Simulation summary

1. Ag<sub>2</sub>TaNb<sub>5</sub>O<sub>16</sub> (space group P1): r2SCAN electron band mass 1.69 m0
2. H<sub>5</sub>NBr<sub>2</sub> (space group Imm2): r²SCAN+D3(BJ) electron band mass 0.38 m0
3. Ba<sub>3</sub>ZrSn<sub>2</sub>O<sub>9</sub> (space group P-3m1): vdW-DF3-opt1 electron band mass 0.32 m0
4. SnGeSi<sub>2</sub>O<sub>8</sub> (space group Cmm2): LDA electron band mass 0.32 m0
5. SrBiAgSe<sub>3</sub> (space group Cmcm): PBEsol electron band mass 0.25 m0
6. Ga4S4TeSe (space group Imm2): r2SCAN electron band mass 0.45 m0
7. ordered PbS<sub>0.4</sub>Se<sub>0.6</sub> (space group I4/mmm): r2SCAN electron band mass 0.16 m0
8. Ba<sub>6</sub>ZrTe<sub>3</sub>Se<sub>5</sub> (space group Fmm2): SG4 electron band mass 0.57 m0
9. AuSeO3 (space group P-1): r²SCAN+D3(BJ) (remark: doubtful) electron band mass 0.71 m0
10. AlGeSe (space group R-3m): rev-vdW-DF2 electron band mass 0.10 m0
11. Li2PbGeSe4 (space group I-42m): r2SCAN electron band mass 0.37 m0
12. Na2CsNbO4 (space group I-42m): HSE06 electron band mass 0.61 m0
13. RbKBaSrCl<sub>6</sub> (space group R3): r2SCAN electron band mass 0.47 m0
14. Sr2ScBiO6 (space group R-3): PBEsol electron band mass 0.64 m0
15. NaLi2AsBr6 (space group R-3): LDA (remark: doubtful) electron band mass 0.97 m0
16. ScInAl<sub>2</sub>N<sub>4</sub> (space group P-4m2): TASK electron band mass 0.33 m0